crystal & symmetry & functional & volume per atom [Å3/atom] \\
\hline
Al$_{2}$WO$_{6}$ & Pbcn & r2SCAN & 9.5 \\
Bi$_{2}$SiSe$_{5}$ & P-1 & r²SCAN+rVV10 & 28.6 \\
W$_{3}$In & P4/nmm & r2SCAN & 17.5 \\
LiMgGaAlPbBi & Pm & r2SCAN & 24.6 \\
Ni$_{3}$Cu$_{3}$Te & Amm2 & r2SCAN & 13.2 \\
TiSeF$_{8}$ & Pna2$_{1}$ & r²SCAN+rVV10 & 14.1 \\
CuHfSnO$_{5}$ & P3m1 & r²SCAN+rVV10 & 12.5 \\
GdIrO$_{3}$ & Pnma & r2SCAN & 11.7 \\